{"compound": "AlAuS2", "space_group": "R-3m, rhombohedral", "method": "PET-OMAD-S (machine-learned potential)", "Hill shear modulus [GPa]": 25.98, "isotropic Young's modulus in the Voigt–Reuss–Hill (VRH) scheme [GPa]": 70.70, "elastic stiffness coefficient c11 [GPa]": 107.2, "elastic stiffness coefficient c12 [GPa]": 40.93, "elastic stiffness coefficient c13 [GPa]": 56.62, "elastic stiffness coefficient c33 [GPa]": 341.5}
{"compound": "γ-CuBr", "space_group": "F-43m", "system": "at 1 GPa", "expt.": "CuBr (F-43m) at ambient pressure: C11 = 43.5 GPa, C12 = 34.9 GPa, C44 = 14.7 GPa", "method": "DFT (PBEsol)", "Hill shear modulus [GPa]": 12.13, "isotropic Young's modulus in the Voigt–Reuss–Hill (VRH) scheme [GPa]": 34.09, "elastic stiffness coefficient c11 [GPa]": 68.90, "elastic stiffness coefficient c12 [GPa]": 55.76, "elastic stiffness coefficient c44 [GPa]": 18.26}
{"compound": "CdMgGe2P4", "space_group": "I-4, tetragonal", "method": "PET-OMAD-S (machine-learned potential)", "Hill shear modulus [GPa]": 31.37, "isotropic Young's modulus in the Voigt–Reuss–Hill (VRH) scheme [GPa]": 81.85, "frequency of the highest optical mode at Γ in the computed cell [cm^-1]": 374.6, "MgGeP2–CdGeP2 mixing energy (I-42d endmembers as reference) [meV per atom]": -1.176, "polycrystalline Poisson's ratio ν (Hill average)": 0.304, "aggregate compressional wave velocity VP [km s⁻¹]": 5.399}
{"compound": "Cd2MgSeSTe", "space_group": "Cm, monoclinic", "method": "vdW-DF2", "Hill shear modulus [GPa]": 14.17, "isotropic Young's modulus in the Voigt–Reuss–Hill (VRH) scheme [GPa]": 37.85, "polycrystalline Poisson's ratio ν (Hill average)": 0.335, "aggregate compressional wave velocity VP [km s⁻¹]": 3.656, "S-wave velocity of the polycrystalline material [km s⁻¹]": 1.820}
{"compound": "GaZr2N", "space_group": "R-3m, rhombohedral", "method": "PET-OMat-S (machine-learned potential)", "Hill shear modulus [GPa]": 66.69, "isotropic Young's modulus in the Voigt–Reuss–Hill (VRH) scheme [GPa]": 171.4, "elastic stiffness coefficient c11 [GPa]": 231.1, "elastic stiffness coefficient c12 [GPa]": 77.84, "elastic stiffness coefficient c13 [GPa]": 75.81, "elastic stiffness coefficient c33 [GPa]": 277.4}
{"compound": "Cd2SnPbGe2P2As2", "space_group": "P1", "method": "PET-OMAD-S (machine-learned potential)", "Hill shear modulus [GPa]": 22.15, "isotropic Young's modulus in the Voigt–Reuss–Hill (VRH) scheme [GPa]": 58.28, "frequency of the highest optical mode at Γ in the computed cell [cm^-1]": 315.9, "CdSnGePAs–CdPbGePAs mixing energy (P1 endmembers as reference) [meV per atom]": 1.482, "polycrystalline Poisson's ratio ν (Hill average)": 0.316, "aggregate compressional wave velocity VP [km s⁻¹]": 3.605}
{"compound": "BaC2N2Se2", "space_group": "C2/c, monoclinic", "method": "DFT (PBEsol)", "Hill shear modulus [GPa]": 8.86, "isotropic Young's modulus in the Voigt–Reuss–Hill (VRH) scheme [GPa]": 22.99, "polycrystalline Poisson's ratio ν (Hill average)": 0.297, "aggregate compressional wave velocity VP [km s⁻¹]": 2.900, "S-wave velocity of the polycrystalline material [km s⁻¹]": 1.559}
{"compound": "AlCuPdIr", "space_group": "F-43m, cubic", "method": "MACE-MPA-0 (machine-learned potential)", "Hill shear modulus [GPa]": 63.44, "isotropic Young's modulus in the Voigt–Reuss–Hill (VRH) scheme [GPa]": 171.4, "elastic stiffness coefficient c11 [GPa]": 233.0, "elastic stiffness coefficient c12 [GPa]": 171.8, "elastic stiffness coefficient c44 [GPa]": 102.9, "polycrystalline Poisson's ratio ν (Hill average)": 0.351}
{"compound": "YAg5Ba2Se5S", "space_group": "Cm, monoclinic", "method": "DFT (PBEsol)", "Hill shear modulus [GPa]": 21.40, "isotropic Young's modulus in the Voigt–Reuss–Hill (VRH) scheme [GPa]": 56.92, "polycrystalline Poisson's ratio ν (Hill average)": 0.330, "aggregate compressional wave velocity VP [km s⁻¹]": 3.595, "S-wave velocity of the polycrystalline material [km s⁻¹]": 1.811}
{"compound": "B2ClBr5", "space_group": "Pm, monoclinic", "method": "PET-MAD-S 1.6+D3(BJ) (machine-learned potential)", "Hill shear modulus [GPa]": 4.23, "isotropic Young's modulus in the Voigt–Reuss–Hill (VRH) scheme [GPa]": 10.80, "polycrystalline Poisson's ratio ν (Hill average)": 0.277}
{"compound": "Ti2Zr2BiSb", "space_group": "Cmcm", "method": "PET-OMat-S (machine-learned potential)", "Hill shear modulus [GPa]": 25.51, "isotropic Young's modulus in the Voigt–Reuss–Hill (VRH) scheme [GPa]": 69.88, "frequency of the highest optical mode at Γ in the computed cell [cm^-1]": 234.6, "polycrystalline Poisson's ratio ν (Hill average)": 0.370, "aggregate compressional wave velocity VP [km s⁻¹]": 4.012, "S-wave velocity of the polycrystalline material [km s⁻¹]": 1.825}
{"compound": "Mg3BN3 (magnesium boronitride)", "space_group": "P4/mmm, tetragonal", "system": "under 5 GPa", "method": "DFT-LDA", "Hill shear modulus [GPa]": 48.92, "isotropic Young's modulus in the Voigt–Reuss–Hill (VRH) scheme [GPa]": 132.3, "elastic stiffness coefficient c11 [GPa]": 333.8, "elastic stiffness coefficient c12 [GPa]": 47.38, "elastic stiffness coefficient c13 [GPa]": 66.51}